DFT results

MS-B86bl gives trigonal MnTiSb₂ in P3̄m1 (spins parallel) a density of states within about 0.4 eV of the Fermi level of 0.524 states/eV per atom, a spin polarisation near the Fermi level of 8.02 % and a largest spin moment on one atom of 3.686 μB.
r²SCAN predicts that triclinic MnRh₄Au in P1̄ has a density of states within about 0.4 eV of the Fermi level of 1.222 states/eV per atom, a spin polarisation near the Fermi level of 0.10 % and a largest spin moment on one atom of 3.933 μB.
GGA-PBEsol predicts that monoclinic MnNi₂ in P2₁/m has a density of states within about 0.4 eV of the Fermi level of 1.282 states/eV per atom, a shear modulus (Hill average) of 86.76 GPa, a Young's modulus (Hill average) of 226.1 GPa, a largest spin moment on one atom of 2.735 μB, a Poisson's ratio (Hill average) of 0.303 and a longitudinal speed of sound in a polycrystal of 5.886 km/s.
r²SCAN gives monoclinic Ni₂GaSnAl in P2₁/m a density of states within about 0.4 eV of the Fermi level of 0.233 states/eV per atom and an energy relative to the P2/m order of 6.101 meV/atom.
r2SCAN+rVV10+SOC gives monoclinic In₅Te₆ in C2/m (-4.5% biaxial strain in the (010) plane) a density of states within about 0.4 eV of the Fermi level of 0.271 states/eV per atom, an energy relative to the unstrained cell of 31.59 meV/atom and a mean in-plane stress, positive in tension of -3.917 GPa.
HSE12 gives monoclinic W₁₈O₄₉ (+1.5% biaxial strain in the (001) plane, other dimensions held) a density of states within about 0.4 eV of the Fermi level of 0.139 states/eV per atom, an energy relative to the unstrained cell of 10.48 meV/atom and a mean in-plane stress, positive in tension of 8.412 GPa.
r2SCAN+rVV10 gives CuSc4MnSe8 in R3m a density of states within about 0.4 eV of the Fermi level of 0.183 states/eV per atom, a spin polarisation near the Fermi level of 80.86 % and a largest spin moment on one atom of 4.174 μB.
r2SCAN+D3(BJ) gives trigonal Hf₃TiSe₅Te₃ in P3m1 (+0.8% uniaxial strain along [1-100]) (remark: doubtful) a density of states within about 0.4 eV of the Fermi level of 0.254 states/eV per atom.